Task: estimate the PBEsol result for Ga₂Ni₂Sn [P4/mbm, #127] (on the lattice of Hf2Ni2Sn).
Answer: average DOS within approximately ±0.2 eV of the Fermi level 0.710 states/eV per atom

Q: What does MACE-MPA-0 (machine-learned potential) give for Ag₅BiS₄Cl₂ [Amm2, #38]?
A: The lowest zone-center optical phonon frequency (negative if imaginary) is 24.30 cm^-1.

Q: What does PET-OMat-S (machine-learned potential) give for CuPt-ordered In₀.₅Ga₀.₅Sb (+2% biaxial strain in the (0001) plane, other dimensions held) (remark: without LO-TO splitting)?
A: The maximum zone-center phonon frequency (no LO-TO splitting) is 184 cm^-1.

Task: estimate the revPBE+D3(BJ) result for Li₂AgAs [Cmcm, #63] (on the lattice of Li2AgSb).
Answer: theoretical energy gap 0.48 eV

Task: estimate the PET-MAD-S 1.6 (machine-learned potential) result for BaSrTi2O6 [Amm2] (+3% biaxial strain in the (001) plane, other dimensions held).
Answer: ΔE vs. the undeformed cell 25.35 meV per atom and mean biaxial stress (tension positive) 10.09 GPa

Task: estimate the PBE result for ordered W₀.₅Mo₀.₅N [Cc, #9] (-2% biaxial strain in the (001) plane).
Answer: atomic volume 9.9 Å³ per atom

Task: estimate the GFN1-xTB (tight binding) result for WSSe [R3m, #160].
Answer: atomic volume 17.5 Å³ per atom

Q: What does PBEsol give for Na₂LiTe₃ [Cmcm, #63]?
A: The E_form is -0.68 eV atom⁻¹.

Task: estimate the PET-OMat-S (machine-learned potential) result for Li2Cr3SO8 [R-3m].
Answer: VRH shear modulus G 66.63 GPa, Hill-averaged Young's modulus 168.8 GPa, elastic constant C11 197.8 GPa, elastic constant C12 78.76 GPa, elastic constant C13 67.28 GPa and elastic constant C33 267.8 GPa

Q: What does optB86b-vdW give for FeCoNi₂ [Pmm2, #25]?
A: The net magnetization is 1.38 μ_B/atom.

Q: What does r²SCAN give for ordered Mg₀.₇₅Zn₀.₂₅S₀.₅Se₀.₅ [I4/mmm, #139] (+1.5% uniaxial strain along [100])?
A: The average electron effective mass is 0.27 m0.

Q: What does PBE give for a 2D slab of BaGeO₂?
A: The mean NN distance is 2.052 Å, the out-of-plane distance between the outermost atoms is 2.904 Å, the unit cell dimension a is 5.062 Å, the b-axis length is 5.232 Å and the average Ba-site bond length (3 nearest neighbors) is 2.627 Å.